| compound | symmetry | system | method | result |
|---|---|---|---|---|
| Al₄N₂PAs | R3m, No. 160 | Ge_Al defect (site 4 of 4), substitution level 1/16 | r2SCAN | lattice constant a 3.520 Å; lattice constant c 35.15 Å; mean distance from the doped site to its 3 nearest neighbours 2.311 Å; change in volume per atom 1.726 % |
| WAs(110) slab | I4₁md, No. 109 | 3.5 Å thick film | r2SCAN | mean distance to the nearest neighbour 2.495 Å; distance between the film's outermost nuclei 3.147 Å; shortest distance between two atoms 2.478 Å |